Calculated properties

With PBEsol+SOC, we obtain for PdEuKO3 (space group No. 12) a net moment of 1.0 μB/atom.
With HSE06, we obtain for the (100) face of NiFeCaSi2 (space group No. 119) (t_film = 11.6 Å) a density of states within about 0.2 eV of the Fermi level of 0.307 states/eV per atom, a spin polarisation near the Fermi level of 46.49 % and a largest spin moment on one atom of 2.828 μB.